First-principles data

r²SCAN gives Fe2Ir [C2/m] a lattice parameter a of 9.363 Å, a b lattice parameter of 2.888 Å, a c-axis lattice parameter of 6.034 Å, a calculated density of 13.07 g/cc, a ⟨dNN⟩ of 2.520 Å and a β (conventional cell) of 108.8 deg.

r²SCAN predicts that Sr4Zn3Si [Pmm2] has a lattice parameter a of 4.405 Å, a b lattice parameter of 4.675 Å and a c-axis lattice parameter of 11.91 Å.